Calculations on the 6-cation-layer free-standing (001) slab of C2/m θ-Al2O3 (indexed on a 11.8 × 2.9 × 5.6 Å cell, 2×1 cell, with 5 H2O taken up on each face per 34 Å² cell) with r2SCAN+rVV10 (remark: not checked against measurements) yield a surface stress along the 5.81 Å cell edge (tensile positive) of -1.03 N/m, a surface stress component perpendicular to the 5.81 Å axis (positive in tension) of 0.38 N/m and a magnitude of the surface shear stress along the 5.81 Å cell edge of 0.48 N/m.